| Compound | System | Method | Remark | Stable defect charge at E_F − E_V = 0, with E_V that of a-InGaZn4O7 [e] | Stable charge state with the Fermi level at the conduction band minimum of a-InGaZn4O7 [e] |
|---|---|---|---|---|---|
| chlorine interstitial near the heterointerface of an amorphous HfO2 film on amorphous InGaZn4O7 | 3.2 Å into the amorphous InGaZn4O7 from interface 2, bonded to 3 Hf + 1 In + 1 Zn at charge +3, bonded to 2 Zn at charge -1 | HSE06 | one site in one model; shallow levels aren't counted; includes a wider rearrangement of the stack; its depth differs with its charge | 3 | -1 |
| N_O near the a-Al2O3/a-InGaZn4O7 interface | 0.0 Å from interface 1 in a-Al2O3, coordinated by 2 Al and 2 Zn | HISS | one site in one model; shallow levels aren't counted; includes a wider rearrangement of the stack; a more oxidized form may be more stable | 3 | -1 |